Simulation summary

interstitial H atom near the interface of HfO2 with GaAs(110), 1.9 Å into the GaAs from interface 2, the lower (110) face of GaAs against HfO2, bonded to 1 As + 1 Ga at charge +1, bonded to 1 Ga at charge -1 by HSE06 (remark: one site in one model; includes a wider rearrangement of the stack; not converged with the cell's size; its depth differs with its charge; this method missed its lab check; includes rebonding) => ΔQ (+1/-1) 19.3 amu^½ Å
anatase TiO2 [I4_1/amd, No. 141], point defect N_O, μ_tot(q = +1) = 0 μB, μ_tot(q = 0) = 1 μB, q = +1 in a metastable atomic configuration by DD-r2SCAN (remark: one charge is never the lowest (negative U); a lower electronic state was found) => ΔQ (+1/0) 1.73 amu^½ Å, ΔR_max between charge states +1 and 0 0.17 Å
C-on-Hf substitutional defect near the amorphous HfO2/amorphous SiO2 heterointerface, 0.1 Å deep in the a-SiO2 layer measured from interface 2, bonded to 7 O by HSE06 (remark: one site in one model; includes a wider rearrangement of the stack; involves a charge at which the stack's own anions bond to each other; not converged with the cell's size; its depth differs with its charge; this method missed its lab check; includes rebonding) => ΔQ (+2/0) 37.4 amu^½ Å
rutile SnO2, point defect V_Sn, total magnetic moment 1 μB for q = -3 and 0 μB for q = -4 by HISS (remark: an unsure charge correction) => ΔQ (-3/-4) 3.03 amu^½ Å, ΔR_max between charge states -3 and -4 0.19 Å
N-on-O substitutional defect near the amorphous Al2O3/amorphous InGaZn4O7 heterointerface, 2.2 Å deep in the a-InGaZn4O7 layer measured from interface 1, bonded to 4 Zn by HSE06 (remark: one site in one model; a metastable level; the glass itself may hold the carrier; includes a wider rearrangement of the stack; not converged with the cell's size; this method missed its lab check; includes rebonding) => ΔQ (+2/+1) 20.6 amu^½ Å
sapphire (Al2O3), point defect As_Al, total magnetic moment 0 μB for q = +2 and 1 μB for q = +1 by DD-r2SCAN (remark: one charge is never the lowest (negative U)) => ΔQ (+2/+1) 1.75 amu^½ Å, ΔR_max between charge states +2 and +1 0.20 Å
InGaZnO4 [P2/m, No. 10], Li_Zn-N_O complex, cation-ordered structure, O site coordinated by 2 Ga + 2 Zn, average distance 2.03 Å, total magnetic moment 2 μB for q = +2 and 1 μB for q = +1, metastable configuration for q = +1 by r2SCAN (remark: one charge is never the lowest (negative U)) => ΔQ (+2/+1) 4.61 amu^½ Å, ΔR_max between charge states +2 and +1 0.47 Å
hexagonal GaN, P_N-F_i complex, total magnetic moment 0 μB for q = +1 and 1 μB for q = 0 by HISS (remark: one charge is never the lowest (negative U)) => ΔQ (+1/0) 6.03 amu^½ Å, ΔR_max between charge states +1 and 0 0.84 Å
sphalerite ZnTe, point defect Sb_Zn, total magnetic moment 1 μB for q = 0 and 0 μB for q = -1 by r2SCAN => ΔQ (0/-1) 12.70 amu^½ Å, ΔR_max between charge states 0 and -1 1.33 Å
w-AlN, point defect Co_Al, total magnetic moment 5 μB for q = +1 and 4 μB for q = 0 by DD-r2SCAN => ΔQ (+1/0) 0.70 amu^½ Å, ΔR_max between charge states +1 and 0 0.06 Å
bixbyite In2O3 [Ia-3, No. 206], V_In-V_O complex, indium site having 6 oxygen neighbours, mean distance 2.19 Å, excess of spin-up over spin-down worth 1 μB at charge +2 and 0 μB at charge +1 by r2SCAN (remark: one charge is never the lowest (negative U)) => ΔQ (+2/+1) 3.33 amu^½ Å, ΔR_max between charge states +2 and +1 0.13 Å
alpha-quartz SiO2, P_Si-Sn_Si complex, μ_tot(q = 0) = 1 μB, μ_tot(q = -1) = 0 μB, q = 0 in a metastable atomic configuration by r2SCAN => ΔQ (0/-1) 7.21 amu^½ Å, ΔR_max between charge states 0 and -1 0.93 Å
4H-SiC, point defect Al_C, hexagonal C site, spin moment 1 μB in charge state 0 and 0 μB in charge state -1, metastable in charge state -1 by r2SCAN (remark: the same atoms are lower as another defect) => ΔQ (0/-1) 0.76 amu^½ Å, ΔR_max between charge states 0 and -1 0.07 Å
an S vacancy near the interface of h-BN on monolayer MoS2, 1.5 Å into the monolayer MoS2 from interface 2, at a site bonded to 3 Mo by HSE06+D3(BJ) (remark: one site in one model; includes a wider rearrangement of the stack; not converged with the cell's size; a broken-symmetry spin state; this method missed its lab check) => ΔQ (0/-1) 18.6 amu^½ Å
extra O atom at an interstitial site near the amorphous Al2O3/amorphous SiO2 interface, depth 3.4 Å in amorphous Al2O3 measured from interface 1, bonds to 1 O and 1 Si in the +1 charge state and to 2 Si in the -2 state by HSE06 (remark: one site in one model; a metastable level; the defect moves or rebonds away from this site; its depth differs with its charge; this method missed its lab check; includes rebonding) => ΔQ (0/-1) 12.0 amu^½ Å
interstitial O near the interface of SiO2 on Si0.75Ge0.25(001) strained to Si, 2.4 Å into the amorphous SiO2 from interface 1, bonded to 2 Si at charge 0, bonded to 2 Si at charge -2 by HSE06 (remark: one site in one model; the defect moves or rebonds away from this site; its depth differs with its charge; this method missed its lab check; includes rebonding) => ΔQ (-1/-2) 6.7 amu^½ Å
missing O atom near the interface of a Si2N2O film on Si(001), 1.8 Å deep in the a-Si2N2O layer measured from interface 2, bonded to 2 Si by HSE06 (remark: one site in one model; one charge is only metastable; the defect moves or rebonds away from this site; its rebonding leaves an atom further out short of a bond; this method missed its lab check; includes rebonding) => ΔQ (+2/+1) 4.0 amu^½ Å
MgO [Fm-3m], vacancy of O, net spin 0 μB at charge +2 and 1 μB at charge +1 by HSE06 => ΔQ (+2/+1) 1.42 amu^½ Å, ΔR_max between charge states +2 and +1 0.09 Å
monoclinic Ga2O3, point defect Pb_Ga, gallium site having 6 oxygen neighbours, mean distance 2.00 Å, excess of spin-up over spin-down worth 1 μB at charge 0 and 0 μB at charge -1 by HISS (remark: one charge is never the lowest (negative U)) => ΔQ (0/-1) 2.29 amu^½ Å, ΔR_max between charge states 0 and -1 0.20 Å
beta-Si3N4 [P6_3/m, No. 176], Hf_Si-Mg_Si complex, total magnetic moment 1 μB for q = -1 and 0 μB for q = -2 by DD-r2SCAN => ΔQ (-1/-2) 1.46 amu^½ Å, ΔR_max between charge states -1 and -2 0.12 Å
diamond-cubic Ge [Fd-3m, No. 227], Al_Ge-Ga_Ge complex, total magnetic moment 1 μB for q = -1 and 0 μB for q = -2 by DD-r2SCAN (remark: the pair isn't bound at some charges) => ΔQ (-1/-2) 1.79 amu^½ Å, ΔR_max between charge states -1 and -2 0.10 Å
HfZrO4 [Pc], La on Zr's site next to a vacancy of O, on the O site with 1 Hf + 2 Zr neighbours at a mean 2.11 Å, net spin 1 μB at charge 0 and 0 μB at charge -1 by DD-r2SCAN => ΔQ (0/-1) 2.13 amu^½ Å, ΔR_max between charge states 0 and -1 0.13 Å
cubic diamond (C), point defect In_C, total magnetic moment 1 μB for q = 0 and 0 μB for q = -1 by HISS => ΔQ (0/-1) 0.48 amu^½ Å, ΔR_max between charge states 0 and -1 0.04 Å
zinc-blende GaP [F-43m], P on Ga's site, net spin 0 μB at charge +2 and 1 μB at charge +1 by r2SCAN => ΔQ (+2/+1) 2.59 amu^½ Å, ΔR_max between charge states +2 and +1 0.25 Å